DFT results

N on O's site next to interstitial H in alpha-quartz SiO2 (P3221) (net spin 1 μB at charge -1 and 0 μB at charge -2, in a metastable form at charge -2) was studied in r2SCAN (remark: one charge is never the lowest (negative U); the pair isn't bound at some charges; one vibration describes it poorly; such values missed their lab check), where its Huang–Rhys factor in charge state -1, starting from the geometry of charge state -2 equals 20, its effective phonon energy ħΩ in charge state -1, along the -1/-2 configuration coordinate equals 107 meV, its effective phonon energy ħΩ in charge state -2, along the -1/-2 configuration coordinate equals 59 meV and its emission bandwidth at 0 K for hole capture by a center of charge -2 equals 0.60 eV.